Crystal & Space group & Functional & Result \\
\hline
PdTeSe & P3m1 & r²SCAN+rVV10 & E$_{exf}$ per unit area 40.7 meV/Å^2; exfoliation energy per unit area without the van der Waals term 19.6 meV/Å^2 \\
Fe$_{8}$SnSe$_{18}$ & P2$_{1}$/c, monoclinic & r²SCAN+rVV10 & magnetic moment 0.00 μB/atom \\
Ti13Se8S18 & P-3m1 & r²SCAN+rVV10 & atomic volume 20.1 Å^3/atom \\
Ga$_{2}$Si$_{5}$O$_{13}$ & C2/c, monoclinic & hybrid DFT (HSE06) & calculated energy band gap 6.74 eV \\